First-principles data

| crystal | space group | theory | cell volume per atom [Å³ per atom] |
|---|---|---|---|
| BaZnInGa2 | Imm2 | r2SCAN | 23.8 |
| Na2CeAcSe4 | P2/m | r2SCAN+rVV10 | 28.7 |
| Co2Pd9Cu | P4/mmm | r2SCAN | 14.2 |
| RhPd2In6 | P-3m1 | r2SCAN | 21.5 |
| Ca2YIrO6 | P21/c | r2SCAN | 12.8 |
| NiPd6Al | Cmmm | r2SCAN | 14.4 |
| Y5Ir4Si14 | P2_1/c | r2SCAN | 17.3 |
| C11H13Br2N3Ni | P-1 | r2SCAN+rVV10 | 10.4 |
| AlAmTaO5 | C2/c | r2SCAN | 13.3 |
| Y4MnSe7 | Cm | r2SCAN+rVV10 | 24.8 |
| Ca2Pt8Si | Amm2 | r2SCAN | 18.1 |
| TlFe2Cl8 | C2/m | r2SCAN+U+rVV10 | 27.7 |
| Sr2NiCuP2 | P-6m2 | r2SCAN | 20.2 |
| Zr2CoNi9 | P4/mmm | r2SCAN | 12.1 |
| C14H12Cl2N2 | P21/c | r2SCAN+rVV10 | 10.0 |
| AgAuSnSe4 | Imma | r2SCAN+rVV10 | 24.6 |